At the HSE level, KMg<sub>2</sub>BO<sub>3</sub>Cl<sub>2</sub> (space group R32, No. 155) shows an enthalpy of formation of -2.50 eV per atom. At the MACE-MPA-0 (machine-learned potential) level, PtNiGa (space group P6<sub>3</sub>/mmc, No. 194) (remark: without LO-TO splitting) shows a maximum zone-center phonon frequency (no LO-TO splitting) of 226 cm-1. At the PET-OMAD-S (machine-learned potential) level, YScV<sub>2</sub>O<sub>8</sub> (space group I-4m2, No. 119) shows a polycrystalline shear wave velocity of 3.526 km s⁻¹ and a Debye temperature (elastic) of 509.4 K. At the r²SCAN level, Ni<sub>7</sub>Cu (space group Fm-3m, No. 225) (at the lattice parameters of Ni<sub>7</sub>Ag) shows a theoretical band gap of 0.00 eV. At the PBEsol+D3(BJ) level, RbLiCaTe<sub>2</sub> (space group I-4m2, No. 119) shows a theoretical band gap of 2.29 eV. At the HSE level, PdAlO<sub>2</sub> (space group P6<sub>3</sub>/mmc, No. 194) (at the lattice parameters of PdGaO<sub>2</sub>) shows a theoretical band gap of 0.00 eV. According to r²SCAN, Ga<sub>7</sub>As<sub>4</sub>Sb<sub>3</sub> (space group R3m, No. 160) (at the lattice parameters of Al<sub>7</sub>As<sub>4</sub>Sb<sub>3</sub>) has a theoretical band gap of 0.00 eV. At the WC level, TaWRu (space group Amm2) (remark: doubtful: it includes the strain energy of another functional's geometry) shows an enthalpy of formation of -0.05 eV per atom. According to GGA-PBEsol, PtZn2 (space group P-3m1) has a density of states within about 0.2 eV of the Fermi energy of 0.427 states/eV per atom. At the HSE12s level, TiSi (space group P2<sub>1</sub>/m, No. 11) shows a density of states within about 0.4 eV of the Fermi energy of 0.334 states/eV per atom. At the HSE level, TiNbMoIr (space group F-43m, No. 216) shows a density of states within about 0.2 eV of the Fermi energy of 0.213 states/eV per atom, a mean Fermi speed of 4.088 10⁵ m/s, an arithmetic mean of the Voigt and Reuss shear moduli of 120.8 GPa, a Young's modulus E in the Hill approximation of 312.2 GPa, a single-crystal elastic constant C11 of 478.6 GPa and a single-crystal elastic constant C12 of 135.7 GPa. According to r²SCAN, ordered Sn<sub>0.125</sub>Ge<sub>0.25</sub>Si<sub>0.625</sub> (space group P-42m, No. 111) (+1% [001] uniaxial strain) has a lattice parameter along the a axis of 5.622 Å, a unit cell dimension c of 5.687 Å, a density of 3.736 g/cm³, a mean nearest-neighbour (NN) spacing of 2.418 Å, a d<sub>min</sub>(Sn–first shell) of 2.539 Å and a longest Sn–neighbour distance in the first coordination sphere of 2.539 Å. According to r2SCAN+rVV10, Fe<sub>5</sub>Ru (space group C2/m, No. 12) has a density of states within about 0.2 eV of the Fermi energy of 0.724 states/eV per atom, a spin polarization near the Fermi level of -16.27 % and a highest spin moment of any atom of 2.841 μB. At the GGA-PBEsol level, HfNbF<sub>6</sub> (space group Fm-3m, No. 225) (remark: doubtful: a missing or small moment may come from starting with too little spin, or none) shows a density of states within about 0.2 eV of the Fermi energy of 1.217 states/eV per atom. According to MACE-MPA-0 (machine-learned potential), ordered Sn<sub>0.375</sub>Ge<sub>0.375</sub>Si<sub>0.25</sub> (space group P3m1, No. 156) has an arithmetic mean of the Voigt and Reuss shear moduli of 23.22 GPa, a Young's modulus E in the Hill approximation of 61.48 GPa, a single-crystal elastic constant C11 of 91.46 GPa, a single-crystal elastic constant C12 of 46.45 GPa, a single-crystal elastic constant C13 of 35.87 GPa and a single-crystal elastic constant C33 of 104.3 GPa. According to r2SCAN+D3(BJ)-ATM, RbMg<sub>4</sub>SbBi<sub>2</sub> (space group P4/mmm, No. 123) (remark: without LO-TO splitting) has a maximum zone-center phonon frequency (no LO-TO splitting) of 272 cm-1. At the SevenNet-l3i5 (machine-learned potential) level, PdMn<sub>7</sub> (space group Fm-3m, No. 225) (-1% (001) biaxial strain) shows an atomic volume of 11.2 Å^3/atom. At the GGA-PBEsol level, Ba<sub>2</sub>Ag<sub>5</sub>AsSe<sub>5</sub>S (space group Cm, No. 8) shows a direction-averaged hole mass m<sub>h</sub> (harmonic mean) of 0.866 m_e. At the GGA-PBEsol level, GeSi<sub>5</sub> (space group P3m1, No. 156) (pressure: 0.5 GPa) (remark: without LO-TO splitting) shows a maximum zone-center phonon frequency (no LO-TO splitting) of 501 cm-1. According to GGA-PBEsol, Pd<sub>2</sub>ZnAl (space group P4/mmm, No. 123) has a bulk elastic modulus of 167 GPa. At the OFR2 level, MnFe2Ru (space group I4/mmm) shows a density of states within about 0.2 eV of the Fermi energy of 1.513 states/eV per atom and a mean Fermi speed of 3.319 10⁵ m/s. According to PET-OMAD-S (machine-learned potential), BaPbW<sub>2</sub>O<sub>8</sub> (space group I-4m2, No. 119) has a bulk elastic modulus of 59 GPa. According to r²SCAN, In<sub>3</sub>Ga<sub>2</sub>AlAs<sub>6</sub> (space group C222, No. 21) has a softest optical mode frequency at q = 0 (negative if unstable) of 61.67 cm-1, a mean phonon thermal conductivity κ<sub>ph</sub> at a temperature of 300 K of 17.75 W m-1 K-1 and a κ<sub>l</sub>,avg (300 K, no isotope scattering) of 17.81 W m-1 K-1. According to GGA-PBEsol, Sc3In2Al2N7 (space group R-3m) (+2% biaxial strain in the (0001) plane) has an atomic volume of 11.1 Å^3/atom.